Calculated properties

Zr atom at the [12̄10]-axis symmetric tilt grain boundary on the (101̄3) plane of hcp Ru, one solute atom per 0.67 nm² / DFT-PBEsol (remark: the same calculation in r2SCAN missed its lab check) / solute binding energy at the most stable site relative to a substitutional site in bulk Ru, negative if bound: -1.00 eV